Q: What does r2SCAN give for Ti47CrIn16 (Cm, no. 8)?
A: The G-modulus is 40 GPa and the modulus of elasticity is 106 GPa.

Q: What does derived from HSE06, and from the study of doping limits (r²SCAN, against HSE06's band edges) give for CuZn2InSe4 (I-42m, no. 121)?
A: The separation of the n-type and p-type Fermi-level pinning energies is 0.97 eV.

Q: What does r2SCAN give for NiB (Cmcm)?
A: The volumetric mass density is 7.30 g/cc, the formation energy ΔE_cp relative to the most competing phases is 2 meV atom⁻¹, the energy of cohesion is 5.64 eV/atom and the DOS(E_F) is 0.26 per eV per atom.
In experiments on it, the density is 7.195 g/cm³ (X-ray).

Task: estimate the r²SCAN+rVV10 result for Mo8Cr (I4/mmm, no. 139).
Answer: calculated E_g 0.00 eV

Q: What does the study of adsorption in BEEF-vdW (on RPBE's structures) give for the (10-14) surface of HfTaC2 (R-3m)?
A: The BEEF-vdW ensemble spread of the H* binding energy is 0.11 eV.

Task: estimate the r2SCAN result for a (11-1)-oriented Sc4V23FeGe24 surface (C2, no. 5).
Answer: specific surface energy 1.88 J m⁻²

Task: estimate the HSE06 result for Hf3TiO8 (P-1, no. 2).
Answer: calculated E_g 4.59 eV

Q: What does r²SCAN, for its lowest face give for Ba2Ta15O32 (R-3, no. 148)?
A: The surface energy is 1.02 J m⁻² and the work function Φ is 4.35 eV.